Computed values

Cd2Ta2O7 [Fd-3m], interstitial H
functional: a hydrogen-like model (on r²SCAN's band mass)
remark: a hydrogen-like estimate
defect's donor level, below the conduction-band bottom: 0.00 eV
defect's deepest level, from the nearer band edge: 0.00 eV

wurtzite BeO [P63mc, No. 186], Be self-interstitial
functional: r²SCAN, against HSE06's band edges
defect's donor level, below the conduction-band bottom: 2.81 eV
defect's deepest level, from the nearer band edge: 3.15 eV

orthorhombic Mo3O12Y2 [Pbcn, No. 60], Y-site Cu
functional: r²SCAN, against HSE06's band edges
defect's donor level, below the conduction-band bottom: 4.74 eV
defect's acceptor level, above the valence-band top: 2.27 eV
defect's deepest level, from the nearer band edge: 2.27 eV

ordered Zr0.75Ti0.25O2 [I-42m, No. 121], Zr-site Al
functional: r²SCAN, against HSE06's band edges
defect's donor level, below the conduction-band bottom: 4.03 eV
defect's acceptor level, above the valence-band top: 1.10 eV
defect's deepest level, from the nearer band edge: 1.10 eV
peak of the defect's emission: 3.07 eV
defect's classical barrier to capture: 1.93 eV

DyNbO4 [I41/a, No. 88], N in an interstitial position
functional: r²SCAN, against HSE06's band edges
remark: 4f levels left out
defect's donor level, below the conduction-band bottom: 3.31 eV
defect's acceptor level, above the valence-band top: 2.66 eV
defect's deepest level, from the nearer band edge: 2.66 eV

SiN2 [Pa-3], As on Si's site
functional: r²SCAN, against HSE06's band edges
defect's donor level, below the conduction-band bottom: 2.64 eV
defect's acceptor level, above the valence-band top: 4.35 eV
defect's deepest level, from the nearer band edge: 2.64 eV

Sc4Hf3O12 [P-1], Pd on Sc's site
functional: r²SCAN, against HSE06's band edges
defect's donor level, below the conduction-band bottom: 4.24 eV
defect's acceptor level, above the valence-band top: 2.61 eV

LuO9Ta3 [P21/m, No. 11], O self-interstitial
functional: r²SCAN, against HSE06's band edges
defect's donor level, below the conduction-band bottom: 3.03 eV
defect's acceptor level, above the valence-band top: 2.33 eV
defect's deepest level, from the nearer band edge: 2.33 eV